First-principles data

MgZnAl2Sb2Te2 (P21) was studied in the Wannier-Mott model (on r2SCAN's masses and permittivity) (remark: by the Wannier-Mott model), where its calculated binding energy of the exciton that the optical gap counts equals 0.02 eV.